Calculated properties

amorphous SiO2 with 4.1 OH per nm², carrying the product of O-H* + Mo(PhEt)2 → O-Mo(PhEt)(PhEt·H)*, reaction Mo(PhEt)(PhEt·H)* + H2 → Mo(PhEt·H)(H2)* + PhEt (with the co-reactant's H-H bond parted), 1.45 nm² cell
functional: r2SCAN+rVV10
remark: not checked against measurements; a lower path may exist; one patch of a glass that a learned potential made; the precursor's own reaction is doubtful; the slab has a lower form
barrier height measured from the adsorbed state: 1.07 eV
transition-state energy relative to the separated reactants: 0.99 eV

Si(110), with one H on each top Si atom, reaction Si-H* + SiHCl3 → Si-SiCl3* + H2, 1.25 nm² cell
functional: rev-vdW-DF2//r2SCAN+rVV10
remark: r2SCAN+rVV10 missed its lab check on barriers
barrier height measured from the adsorbed state: 2.45 eV
transition-state energy relative to the separated reactants: 2.15 eV